Calculated properties

When ordered NbSn1.5Ge0.5 in Fdd2 (uniaxially strained by -1.2% along [001]) is calculated with r²SCAN, the lattice parameter a is 5.683 angstrom, the b-axis length is 18.52 angstrom, the c-axis length is 9.726 angstrom, the density ρ is 7.976 g/cm3, the average nearest-neighbor distance is 2.814 angstrom and the shortest Ge nearest-neighbour distance is 2.741 angstrom. We ran rVV10 on Kr in Fm-3m and found that its V/N is 42 Å3/atom.